Mg4Mn5(AsO4)6 (No. 5) by r²SCAN+U → formation energy -2.02 eV/atom
Cs3Fe2Br9 (No. 194) by r²SCAN+rVV10 → formation energy -1.36 eV/atom
BaAs2O6 (No. 227) by DFT-r2SCAN → formation energy -1.83 eV/atom
LaPdBi (P63mc) by r²SCAN+rVV10 → formation energy -1.05 eV/atom
Mn2Zn (P6/mmm) by DFT-PBE → formation energy 0.09 eV/atom
CsTi2ICl4 (No. 12) by r²SCAN+U+rVV10 → formation energy -1.80 eV/atom
Ce3Ni7Al13Ge6 (No. 160) by DFT-r2SCAN → formation energy -0.59 eV/atom
BaMgNH (No. 166) by DFT-r2SCAN → formation energy -0.60 eV/atom